DFT results

- NaI (space group Fm-3m, #225), at a pressure of 1.5 GPa: DFT (r2SCAN) calculated direct band gap 4.767 eV [lab value: NaI (Fm-3m) at ambient pressure: band gap = 5.9 eV]
- HT-LiCoO2, at a pressure of 5 GPa: DFT (r2SCAN) calculated direct band gap 1.948 eV
- YScInN3 (space group P3m1): GW (G₀W₀@PBE) calculated direct band gap 2.874 eV
- K2PtC2 (space group P-3m1, #164): hybrid DFT (HSE06) calculated direct band gap 1.580 eV
- AlBP2 (space group R3m, #160): HSE06@PBE calculated direct band gap 2.360 eV
- RbO3Br (space group R3m, #160), (0001) plane strained biaxially by +1%: HSE06@PBE calculated direct band gap 5.318 eV
- ZnGeO3 (space group R-3c, #167): HSE06@PBE calculated direct band gap 3.359 eV
- AlAs, +2.25% uniaxial strain parallel to [111]: GW (G₀W₀@PBE) calculated direct band gap 2.488 eV [lab value: unstrained AlAs (F-43m): smallest direct gap = 3.13 eV]